First-principles data

NaBaZr2F11 (space group I41/a) by HSE06 hybrid DFT => calculated band gap 8.25 eV
K2TlPaS4 (potassium thallium protactinium sulfide) (space group P2/m) by HSE06 hybrid DFT => calculated least direct gap 2.26 eV, calculated band gap with spin-orbit coupling 1.74 eV, calculated least direct gap with spin-orbit coupling 2.02 eV
B2 C1 Y1 (space group P4_2/mbc) by r2SCAN meta-GGA => energy of formation -0.61 eV/atom
Nb-Ni-Au compound Nb2NiAu (space group P4/mmm) by r2SCAN meta-GGA => states at Fermi level with spin-orbit coupling 0.66 per eV per atom
ErPdSi (erbium palladium silicide) (space group Pmmn) by r2SCAN meta-GGA => interband ε2 (3 eV) 12, interband ε2 (5 eV) 9.1
K3Ca2PaTe6 (space group C2/m) by r2SCAN+rVV10 shifted to the HSE06 gap => calculated onset above band gap 0.15 eV, onset of direct absorption at 10 per μm 2.72 eV, direct absorption at 589 nm 0.00 per μm, efficiency of an ideal solar cell 0.5 μm thick by direct absorption 11.4 %
MgMnIn2Br6 (space group P-1) by r2SCAN+U+rVV10 => electrons per atom (filled shells, Mn 3d) 5.2, band centre from the valence band top (filled shells, Mn 3d) -3.67 eV, electrons per atom (filled shells, In 5s) 2.0, band centre from the valence band top (filled shells, In 5s) -2.03 eV, electrons per atom (filled shells, In 5p) 0.8, electrons per atom (filled shells, Br 4p) 5.6
ordered Mo3Ga0.5Al0.5 (space group Pm-3) by r2SCAN meta-GGA => states at the Fermi level per eV per atom of its element (Mo 4d) 0.52, states at the Fermi level per eV per atom of its element (Ga 4s) 0.014, states at the Fermi level per eV per atom of its element (Ga 4p) 0.16, states at the Fermi level per eV per atom of its element (Al 3p) 0.17
La4Ag3O4S4 (space group I-42m) by r2SCAN meta-GGA => unscreened plasma energy of free electrons 1.35 eV, least unscreened plasma energy over polarisations 0.68 eV, lowest plasmon 0.84 eV, width of clear window above plasmon 1.26 eV, sunlight absorbed by an opaque piece 81 %, daylight through a 10 nm film 86 %
As1 Cs1 O8 V2 (space group P-3) by r2SCAN meta-GGA => electron mass (in the ab plane) 2.6 m_e, electron mass (along c) 36 m_e
Fe2 O3 Pr2 Se2 (space group I4/mmm) by r2SCAN meta-GGA => bulk modulus 89 GPa
O8 Pd1 S2 Sr1 (space group R-3) by r2SCAN meta-GGA => energy above hull 39 meV/atom, cohesive energy 4.59 eV/atom, density 4.37 g/cm³
LaPd6As4 (space group P-6m2) by r2SCAN meta-GGA => unscreened plasma energy of free electrons 3.38 eV, least unscreened plasma energy over polarisations 2.90 eV, lowest plasmon 14.68 eV, plasmonic quality −ε1/ε2 at 633 nm 0.16, sunlight absorbed by an opaque piece 43 %, daylight through a 10 nm film 38 %
Sc-Ni-Ir compound ScNi4Ir (space group F-43m) by r2SCAN meta-GGA => nearest neighbours (Ni–Ni) 2.34 Å, nearest neighbours (Ni–Ir) 2.77 Å, nearest neighbours (Sc–Ni) 2.77 Å
Mg2Cu3Si (space group P63/mmc) by r2SCAN meta-GGA => elastic constant (C11) 213 GPa, elastic constant (C12) 62.3 GPa, elastic constant (C13) 50.8 GPa, elastic constant (C33) 234 GPa, elastic constant (C44) 62.0 GPa
Fe-Co compound FeCo2 (space group P4/mmm) by HSE06 hybrid DFT => calculated band gap 0.00 eV